Computed values

We ran r²SCAN on orthorhombic AlTa3 (Cmcm) and found that its states at the Fermi level is 0.40 per eV per atom.
We ran r²SCAN on tetragonal Ir5P2Sc2 (P4/mmm) and found that its states at the Fermi level is 0.33 per eV per atom.
When tetragonal BaMg4 (I4/mmm) is calculated with r²SCAN, the states at the Fermi level is 0.51 per eV per atom.
We ran r²SCAN on orthorhombic In2Sc3Zn3 (Cmcm) and found that its states at the Fermi level is 0.67 per eV per atom.
When orthorhombic Ge4Ni3Sc2 (Cmce) is calculated with r²SCAN, the states at the Fermi level is 0.52 per eV per atom.
We ran r²SCAN on ScMgB (P-3m1) and found that its states at the Fermi level is 0.66 per eV per atom.
We ran r²SCAN on tetragonal AsMnPd4Pt (P4/mmm) and found that its states at the Fermi level is 0.26 per eV per atom.
When orthorhombic AlTa5 (Cmmm) is calculated with r²SCAN, the states at the Fermi level is 0.93 per eV per atom.
When tetragonal CuPd4Zn5 (P4/mmm) is calculated with r²SCAN, the states at the Fermi level is 0.23 per eV per atom.
When monoclinic NaSe8Ti5 (C2/m) is calculated with r²SCAN, the states at the Fermi level is 0.32 per eV per atom.
We ran r²SCAN on tetragonal MoPt3 (P4/mmm) and found that its states at the Fermi level is 0.73 per eV per atom.
We ran r²SCAN+rVV10 on monoclinic Co2RhSe12Ta4 (C2/m) and found that its states at the Fermi level is 0.15 per eV per atom.
We ran r²SCAN on monoclinic Ir2La6Rh (C2/c) and found that its states at the Fermi level is 0.75 per eV per atom.
We ran r²SCAN on hexagonal AsC2SbTa4 (P-6m2) and found that its states at the Fermi level is 0.43 per eV per atom.
We ran r²SCAN+rVV10 on tetragonal Ba2Bi2In (P4/mbm) and found that its states at the Fermi level is 0.41 per eV per atom.
When tetragonal Fe4MoV5 (P4/mmm) is calculated with r²SCAN, the states at the Fermi level is 0.68 per eV per atom.